First-principles data

TiRuSi, (001) film, roughly 7 angstroms thick, using the ordered phase's crystallographic axes; PBE; work function: 3.6 eV
SrSnP, (100) film, approximately 9 Å thick, indexed in the ordered unit cell, with Sb on the outermost Sn sites; PBE+SOC; work function: 3.3 eV
Ti2GeSi3(100) surface (C2, #5), d_slab = 4.2 Å; RPBE; work function: 4.0 eV
modderite (cobalt arsenide), (010) face, d_slab = 3.5 Å; r2SCAN+rVV10 (remark: doubtful); work function: 5.1 eV
MoCo2B4(001) surface (Immm, #71), d_slab = 6.2 Å; PBEsol; work function: 5.2 eV
TaNb(110) surface (Pm-3m, #221), d_slab = 13.9 Å; RPBE; work function: 4.7 eV
Au (Im-3m), (110) surface, 11.5 Å film; LDA; work function: 5.6 eV [experimental value: Au (fcc, Fm-3m): work function 5.2 eV (single crystal, (110) face)]
NaAlGe(100) surface (P4/nmm, #129), d_slab = 10.5 Å; PBE; work function: 3.5 eV